First-principles data

Crystal	Symmetry	Case	Theory	Remark	Interaction energy of the pair (negative for attraction) [eV]
triclinic Cd$_{5}$RuTe$_{6}$	P1, triclinic	close pair	OFR2	doubtful: it includes the strain energy of another functional's geometry	-1.438
YSc6InSiN7	P-1	middle pair	HSE06	doubtful: it includes the strain energy of another functional's geometry	-0.759
TaPd11Sn4	P4/mmm	middle pair	PET-OMat-S (machine-learned potential)	-	0.176
orthorhombic La$_{6}$Ag$_{6}$BiSb$_{5}$	Cmc2$_{1}$, orthorhombic	far pair	SG4	doubtful: it includes the strain energy of another functional's geometry	-0.014
YMg7C8N16	C2/m	middle pair	PBEsol	doubtful	-1.655
Hg7BiO8	Cm	close pair	optPBE-vdW	doubtful: it includes the strain energy of another functional's geometry	-0.348
orthorhombic Ta$_{2}$NbW$_{5}$Ge$_{2}$Si$_{14}$	Amm2, orthorhombic	close pair	CHGNet 0.3.0 (machine-learned potential)	-	0.049
rhombohedral LiW$_{15}$	R-3m, rhombohedral	far pair	r2SCAN	doubtful	0.117
monoclinic V$_{4}$SO$_{7}$	Cm, monoclinic	far pair	MACE-MPA-0 (machine-learned potential)	-	-0.584
triclinic Na$_{2}$ZrGe$_{2}$SO$_{6}$	P1, triclinic	far pair	vdW-DF2	doubtful: it includes the strain energy of another functional's geometry	0.634
triclinic Ag$_{2}$Cd$_{4}$Tl$_{2}$S$_{7}$Cl	P1, triclinic	middle pair	r²SCAN+D4	doubtful: it includes the strain energy of another functional's geometry	-1.209
CoSi31	R3	close pair	PET-OMat-S (machine-learned potential)	-	0.602
triclinic Ca$_{5}$H$_{5}$BrCl$_{9}$	P1, triclinic	close pair	HISS+SOC	doubtful: it includes the strain energy of another functional's geometry	-0.002
triclinic Pd$_{8}$ON$_{15}$	P1, triclinic	middle pair	PBEsol	-	-0.012
triclinic Ba$_{7}$LaBi$_{2}$Se$_{4}$	P1, triclinic	middle pair	WC	doubtful: it includes the strain energy of another functional's geometry	-0.051
Ba3Ti3PO8	P1	middle pair	r2SCAN	doubtful	-3.485